## Sc$_2$GaAlN$_4$ (No. 123), -1.2% biaxial strain in the (001) plane
DFT-r2SCAN results
volume: 10.2 Å³/atom

## Al$_2$BP$_3$ (No. 44), +2.25% biaxial strain in the (001) plane, other dimensions held
DFT-PBEsol results
mean distance to the nearest neighbour: 2.142 Å
shortest distance from Al to its first shell of neighbours: 2.358 Å
longest distance from Al to its first shell of neighbours: 2.402 Å

## GaAl$_3$As$_2$Sb$_2$ (No. 156)
DFT-PBEsol results
remark: without LO-TO splitting
highest zone-center phonon: 357 cm-1

## CaPt3B (P4mm)
PET-OMAD-S (machine-learned potential) results
shear modulus (Hill average): 39.06 GPa
Young's modulus (Hill average): 108.8 GPa
elastic constant C11: 228.8 GPa
elastic constant C12: 144.0 GPa
elastic constant C13: 142.6 GPa
elastic constant C33: 207.4 GPa